formula & symmetry & functional & remark & formation energy [eV/atom] & experiment \\
\hline
MoO3 (molybdic oxide) & P4/nmm, tetragonal & r2SCAN & - & -2.10 & MoO3 (molybdite, Pnma): formation enthalpy = -745.2 kJ/mol (298 K) \\
HfZr2VSe8 & C2/m, monoclinic & SevenNet-l3i5 (machine-learned potential) & doubtful: it includes the strain energy of another functional's geometry & -1.10 & - \\
Hg2PBr & R3m, rhombohedral & PBE & doubtful: it includes the strain energy of another functional's geometry & -0.11 & - \\
CdI2-type hafnium diselenide & - & r2SCAN+D3(BJ) & - & -1.57 & - \\
LaYSb2 & R-3m & PBE & - & -1.22 & - \\
MgV2O6 (magnesium metavanadate) & C2/m, monoclinic & PBE & doubtful: it includes the strain energy of another functional's geometry & -2.39 & formation enthalpy = -526.19 kcal/mol, or -2.5353 eV/atom (298 K) \\
FeCo3PtNi3 & Pmm2, orthorhombic & MACE-MPA-0 (machine-learned potential) & - & -0.04 & - \\
WMoS2Te2 & Cm, monoclinic & PET-OMAD-S+D3(BJ) (machine-learned potential) & - & -0.57 & - \\